DFT results

At the r²SCAN level, Tc on Ga's site in zinc-blende GaP [F-43m] (net spin 0 μB at charge 0 and 1 μB at charge -1) shows a ΔQ (0/-1) of 1.86 amu^½ Å and a largest single-atom relaxation between charge states 0 and -1 of 0.13 angstrom.